First-principles data

| compound | system | method | remark | ⁶⁷Zn NMR quadrupolar coupling parameter C_Q [MHz] |
|---|---|---|---|---|
| amorphous In-Ga-Zn oxide (In:Ga:Zn = 5:1:3) | Zn atom (bonded to 4 O; 3.05 Å from the defect) at interstitial H (charge -1; as H on metal; nearest metals Zn at 1.7 Å, Zn at 1.9 Å, In at 2.3 Å, Ga at 2.4 Å and Zn at 3.1 Å) | HSE06 on r²SCAN geometries | such values missed their lab check; a learned potential made the glass; usually not the lowest form at this charge | -21.4 |